DFT results

## BiTlO$_2$ (space group C2/c)
r2SCAN+rVV10 results
in-plane electron mass: 0.29 m₀
density-of-states mass of conduction electrons: 0.34 m₀
effective density of states in the conduction band at 300 K: 4.9e+18 cm^-3
energy difference between the first and second conduction bands: 0.31 eV
effective mass of holes: 1.4 m₀
intralayer hole effective mass: 1.5 m₀

## CdY$_2$Cl$_8$ (space group C2/m)
r2SCAN+rVV10 results
in-plane electron mass: 1.6 m₀
density-of-states mass of conduction electrons: 3.4 m₀
effective density of states in the conduction band at 300 K: 1.6e+20 cm^-3
energy difference between the first and second conduction bands: 0.02 eV
effective mass of holes: 2.7 m₀
intralayer hole effective mass: 2.0 m₀